{"compound": "tetragonal Be3O4Zn", "space_group": "I-42m, no. 121", "system": "(001) biaxial strain, ε = +1.5%", "method": "r2SCAN+D3(BJ)", "theoretical smallest direct gap [eV]": 5.140}